Computed values

ordered In0.5Al0.5Sb (#115), point defect Sb_In⁰, 32-atom simulation cell, with respect to the elemental phases by DFT-LDA (remark: doubtful: it includes the strain energy of another functional's geometry) => defect formation energy 1.52 eV
Cs1 O6 Os2 (#141), point defect N_O, 1 of 24 replaced by DFT (PBE) (remark: doubtful: it includes the strain energy of another functional's geometry) => substitution energy 1.94 eV